Computed values

At the PET-OMat-S (machine-learned potential) level, TiCu4 (I4/m) (remark: without LO-TO splitting) shows a highest-frequency Γ mode without LO–TO splitting of 258 cm⁻¹. At the SevenNet-0 (machine-learned potential) level, monoclinic Ca₃Mg₂Ge₄ (#12) (remark: without LO-TO splitting) shows a highest-frequency Γ mode without LO–TO splitting of 254 cm⁻¹. At the EAM (force field) level, Ag2NiAu9 (C2/m) (remark: without LO-TO splitting) shows a highest-frequency Γ mode without LO–TO splitting of 153 cm⁻¹. At the SevenNet-l3i5 (machine-learned potential) level, rhombohedral RbLi₂AsCl₆ (#148) (remark: without LO-TO splitting) shows a highest-frequency Γ mode without LO–TO splitting of 311 cm⁻¹. At the HSEsol level, K2ZrTaO6 (Fm-3m) (remark: without LO-TO splitting) shows a highest-frequency Γ mode without LO–TO splitting of 894 cm⁻¹. According to DFT-PBEsol, tetragonal BeCdSnO₄ (#82) (remark: without LO-TO splitting) has a highest-frequency Γ mode without LO–TO splitting of 763 cm⁻¹. At the DFT-r2SCAN level, cubic TaPtCoZn (#216) (remark: not the ground state; without LO-TO splitting) shows a highest-frequency Γ mode without LO–TO splitting of 192 cm⁻¹. At the MACE-MPA-0 (machine-learned potential) level, tetragonal Lu₂Sc₃Ga₂N₇ (#107) (remark: without LO-TO splitting) shows a highest-frequency Γ mode without LO–TO splitting of 655 cm⁻¹. According to DFT-PBEsol, tetragonal Nb₂TiMo (#123) (remark: without LO-TO splitting) has a highest-frequency Γ mode without LO–TO splitting of 255 cm⁻¹. At the PET-MAD-S 1.6 (machine-learned potential) level, CsPF4 (C2) (remark: without LO-TO splitting) shows a highest-frequency Γ mode without LO–TO splitting of 764 cm⁻¹. According to DFT-r2SCAN, cubic MoMnFeAl (#216) (remark: without LO-TO splitting) has a highest-frequency Γ mode without LO–TO splitting of 362 cm⁻¹. According to MACE-MPA-0 (machine-learned potential), orthorhombic ZnPb₃O₄ (#38) (remark: without LO-TO splitting) has a highest-frequency Γ mode without LO–TO splitting of 430 cm⁻¹. According to MACE-MPA-0 (machine-learned potential), CrPt5 (P4/mmm) (remark: without LO-TO splitting) has a highest-frequency Γ mode without LO–TO splitting of 244 cm⁻¹. According to rVV10, C3H6N2S (P21/c) (remark: doubtful: the cells may differ in a second way, such as a distortion that only some of them made, so their differences needn't come from the stated change; without LO-TO splitting) has a highest-frequency Γ mode without LO–TO splitting of 3421 cm⁻¹. At the MACE-MPA-0 (machine-learned potential) level, monoclinic TaZnCd₂In₃ (#12) (remark: without LO-TO splitting) shows a highest-frequency Γ mode without LO–TO splitting of 181 cm⁻¹. According to SevenNet-0 (machine-learned potential), CaNi3CuB (P6/mmm) (remark: without LO-TO splitting) has a highest-frequency Γ mode without LO–TO splitting of 628 cm⁻¹. According to PET-MAD-S 1.6 (machine-learned potential), Nb5Pb (Cmmm) (remark: without LO-TO splitting) has a highest-frequency Γ mode without LO–TO splitting of 225 cm⁻¹. According to r2SCAN+D4, monoclinic C₆H₆N₂O₄Se (#9) (remark: without LO-TO splitting) has a highest-frequency Γ mode without LO–TO splitting of 3391 cm⁻¹. According to PET-MAD-S 1.6 (machine-learned potential), tetragonal Cd₃SnS₃Se (#123) (remark: without LO-TO splitting) has a highest-frequency Γ mode without LO–TO splitting of 212 cm⁻¹. At the MACE-MPA-0 (machine-learned potential) level, tetragonal Co₃Ni₅ (#119) (remark: without LO-TO splitting) shows a highest-frequency Γ mode without LO–TO splitting of 261 cm⁻¹. According to PET-OMAD-S (machine-learned potential), orthorhombic Pb₂Si₂CGe₃ (#35) (remark: without LO-TO splitting) has a highest-frequency Γ mode without LO–TO splitting of 834 cm⁻¹. According to DFT (LDA), tetragonal CrPd₂PtNi₄ (#123) (remark: not the ground state; without LO-TO splitting) has a highest-frequency Γ mode without LO–TO splitting of 277 cm⁻¹. According to SevenNet-0 (machine-learned potential), tetragonal La₂Co₄GeSb₃ (#115) (remark: without LO-TO splitting) has a highest-frequency Γ mode without LO–TO splitting of 205 cm⁻¹. At the PET-OMat-S (machine-learned potential) level, Pt7Ag (Fm-3m) (remark: without LO-TO splitting) shows a highest-frequency Γ mode without LO–TO splitting of 205 cm⁻¹.